DFT results

Compound & Case & Functional & Remark & Result \\
\hline
amorphous In-Zn-O with In:Zn = 1:1 & O atom (bonded to 3 In and 1 Zn; 2.59 Å from the defect) at an O vacancy holding two H (charge 0; as two H on metals; the missing O was bonded to 4 In; nearest metals In at 2.1 Å, In at 2.2 Å, In at 2.2 Å, In at 2.3 Å and Zn at 3.5 Å) & DFT (r2SCAN) & such values missed their lab check; a learned potential made the glass; the sign means little, as η is near 1 & quadrupole coupling C_Q of ¹⁷O -2.99 MHz; field-gradient asymmetry η 0.92 \\
the reaction CCN* → C2* + N* on Ir(211) & - & optB88-vdW//rev-vdW-DF2 & not checked against measurements & reaction energy (each species adsorbed separately) -0.67 eV \\
saddle point on the gas-phase reaction path from SiCl$_3$(CH$_2$CH$_2$CH$_3$) + Si(OOH)(OSiH$_3$)$_3$ to Si(OSiH$_3$)$_3$(OOSiCl$_2$(CH$_2$CH$_2$CH$_3$)) + HCl & singlet path; second reactant: a molecular model of a hydroperoxide; surface modeled: silica & ωB97X-D3(BJ) & - & magnitude of the imaginary frequency 186 cm-1; total Hirshfeld charge on the first reactant's atoms -0.15 e \\
the Σ37 (743)[-111] symmetric tilt grain boundary in CsCl-type RuAl & - & LAK + Landauer transport & the same calculation in r2SCAN missed its lab check on pure metals' clean boundaries; may depend on the cell's size & specific resistance 0.815 fΩ m²; mean electron reflection probability 52.7 %; Landauer conductance per area 0.6463 ×10¹⁵ S/m² \\
cyclic adsorbate cyclo[BBB] on a Rh(111) slab & - & RPBE//rev-vdW-DF2 & the same calculation in rev-vdW-DF2 missed its lab check; some starts fell apart, so it may be short-lived & formation energy (against BH3(g) and H2(g)) -2.15 eV \\
the gas-phase reaction Ni(vtms)(CO)3 → Ni(CO)3 + SiMe3(vinyl) & vtms: vinyltrimethylsilane & ωB97M-V//PBE0-D3(BJ) & this method missed its lab check; unsure, as CCSD(T) disagrees & bond dissociation enthalpy at 298 K 72.1 kJ/mol; Gibbs energy of reaction at 298 K and 1 bar 19 kJ/mol; Gibbs energy of reaction at 500 K and 1 bar -20 kJ/mol; Gibbs energy of reaction at 700 K and 1 bar -58 kJ/mol \\
5-layer stack of WSe2 in AbA BcB CbC AcA CaC stacking & anion positions in capital letters, lowest atomic plane first & DFT-LDA & not checked against measurements & lattice constant (fixed at the lone layer's) 3.252 Å; electrostatic potential step (vacuum above minus below) -1.1 mV; out-of-plane 2D polarization (positive upward) -0.010 pC/m \\
GaN(0001), with OH on three in four of the top Ga atoms and H2O on the rest & band of the Ga-O stretch of OH bonded to Ga (mixed with the torsion of OH bonded to Ga; motion of the slab's own bonds; 10 modes per cell), 1.0 nm² cell & r²SCAN+rVV10 & not checked against measurements; the slab has an unscreened polarization field & infrared intensity (per cell, field normal to the surface) 110 km/mol \\